First-principles data

Within PBEsol ΔSCF on HSE06 geometries, a Si atom (bonded to 3 O at 1.62 to 1.64 Å and 1 Si at 2.52 Å; 1.4 Å from the defect's centre; 3.1 Å into the amorphous SiO2 from the interface) at an O vacancy (charge 0; 2.2 Å into the amorphous SiO2 from the interface) in a stack of SiO2 on 4H-SiC(11-20) (remark: atoms' shifts narrowly missed their lab check; one small model of the interface; the frozen core made Si's shifts 12% too large in test molecules; includes this model's interface dipole) is found to have a Si 2p core-level shift relative to the mean binding energy inside defect-free 4H-SiC of 1.70 eV, an initial-state (IS) core-level shift ΔE_IS of Si 2p, with the mean binding energy inside defect-free 4H-SiC taken as zero of 0.95 eV and a Si 2p binding energy shift due to final-state effects, relative to the average inside the 4H-SiC with the defect absent of 0.75 eV.

Within transition-state theory with Eckart tunneling on r²SCAN-D4//ωB97X-D3(BJ), the gas-phase ligand exchange via proton transfer Ti(CH3)Cl3 + CH3CH(CH3)OH → Ti(CH3CH(CH3)O)(CH3)Cl2 + HCl (remark: the same calculation in ωB97M-V missed its lab check on rates) is found to have a log10(k_∞/cm³ molecule⁻¹ s⁻¹) at 100 °C of -15.6, a log10(k_∞/cm³ molecule⁻¹ s⁻¹) at 200 °C of -15.6, a log10(k_∞/cm³ molecule⁻¹ s⁻¹) at 300 °C of -15.5 and a log10(k_∞/cm³ molecule⁻¹ s⁻¹) at 400 °C of -15.5.

the reaction Cu(P(CH3)3)Cp(g) + 1/3 (CH3)2NNH2(g) → Cu(s) + CpH(g) + P(CH3)3(g) + 1/3 CH3NCH2(g) + 1/6 N2(g) was studied in r²SCAN+rVV10//rev-vdW-DF2 (remark: this method missed its lab check, putting depositions too far uphill), where its reaction energy (electronic) equals -0.07 eV, its reaction Gibbs energy at 200 °C with all gaseous species at partial pressures of 1 bar equals -0.95 eV, its reaction Gibbs energy at 300 °C with all gaseous species at partial pressures of 1 bar equals -1.11 eV and its reaction Gibbs energy at 400 °C with all gaseous species at partial pressures of 1 bar equals -1.26 eV.

the reaction Cu(hfac)2(g) + Al(CH3)3(g) → CuAl(s) + 7/4 Hhfac(g) + 3/4 CH3CCH(g) + 3/2 CH3F(g) + 1/2 CO(g) (Hhfac: hexafluoroacetylacetone (enol), hfac: hexafluoroacetylacetonate) was studied in ωB97M(2) with measured sublimation enthalpies and rev-vdW-DF2's formation energy of the solid (remark: the same calculation in ωB97M-V missed its lab check), where its ΔH_rxn(298 K) equals 0.84 eV.

Within r²SCAN with half a core hole, an O atom (neighbours In at 2.06 Å (which has 6 O), In at 2.08 Å (5 O), Zn at 2.09 Å (5 O), Zn at 2.20 Å (5 O)) in non-crystalline In–Ga–Zn oxide with [In]:[Ga]:[Zn] = 2:1:2 (defect-free quenched configuration #5, spectral broadening 1 eV, measured ZnO peak used as the energy calibration standard) (remark: such values missed their lab check; a learned potential made the glass) is found to have a rising-edge energy at 0.25 Mb in the O K-edge absorption spectrum of 531.26 eV, an O K-edge XAS centroid (528–548 eV) of 538.66 eV, a photon energy of the 1st of 4 absorption maxima at the oxygen K edge of 535.0 eV, a hν at the 2nd of 4 O K-edge absorption maxima of 537.8 eV, a position of the 3rd of 4 oxygen K-edge X-ray absorption peaks of 540.4 eV and an oxygen K-edge absorption peak energy (4th of 4 peaks) of 546.1 eV.

Within transition-state theory on rev-vdW-DF2//r²SCAN+rVV10, the etch step NF3(g) → 2 F (each on 1 Hf) + NF (on 1 O), with the surface's Hf-O parted (NF3 breaking its N-F bond) on bare a-HfO2 (surface area of 1.19 nm² per cell) (remark: not checked against measurements; one patch of a glass that a learned potential made) is found to have a log10 of the rate per empty site in s⁻¹ for gas-phase reactant at 1 Torr crossing the barrier at 600 °C of 3.9.

CH2NCH2 adsorbed on Pt(111) was studied in r²SCAN+rVV10//rev-vdW-DF2 (remark: the same calculation in rev-vdW-DF2 missed its lab check), where its energy of formation from CH4(g), NH3(g) and H2(g) equals 2.06 eV.

Within r2SCAN meta-GGA, an As vacancy with added NH near the interface of Al2O3 on cation-terminated In0.5Ga0.5As(001) (2.0 Å into the In0.5Ga0.5As from interface 1, its upper cation-terminated (001) face against Al2O3) (remark: one site in one model; this method missed its lab check) is found to have a relaxed N-H bond length, charge +1 of 1.028 Å, a harmonic ν(N-H) at charge state +1 of 3349 cm-1, an anharmonic ν̃(N–H) stretch, charge state +1 of 3192 cm-1, a harmonic N-D stretching-mode wavenumber in the +1 charge state of 2447 cm-1 and an anharmonic N–D stretching-mode wavenumber (q = +1) of 2363 cm-1.

Within ωB97M-V//ωB97X-D3(BJ), the gas-phase dissociative ionization e⁻ + SeMe(OSiMe3) → SeMe + OSiMe3⁺ (rearranged) + 2 e⁻ (remark: not checked against measurements) is found to have a thermochemical reaction threshold ΔE(0 K) of 8.71 eV.

inward diffusion of N at the Al-terminated γ-TiAl(110) surface (indices of the four-atom cell, 1.5 N atoms/nm², from its most stable site on the surface to that up to 2.15 Å deep) was studied in rev-vdW-DF2 (remark: not checked against measurements), where its ZPE-uncorrected overall barrier equals 1.58 eV and its zero-point energy correction to the barrier equals -0.02 eV.

Within rev-vdW-DF2, an ordered monolayer of the carboxylic acid C12H22O2 (R-COOH → RCOO* + H*, R = undec-10-enyl, H* on a surface anion) on clean wz-ZnO(10-10) surface (3-molecule cell, 4.47 molecules/nm²) (remark: this kind of calculation missed its lab check; such tilts were far too large) is found to have an average angle between the molecular tails and the surface normal of 35.3 deg.

P on Ta's site in amorphous Cu50Ta50 (mean over sites) was studied in r2SCAN meta-GGA (remark: this method missed its lab check; a learned potential made the glass; some hops differ from the host atom's; only 1 site gave a value; sites were chosen for an easy hop of the host's atom), where its activation energy of the vacancy hop relative to that of Ta itself (difference in barriers minus vacancy binding) equals 0.48 eV.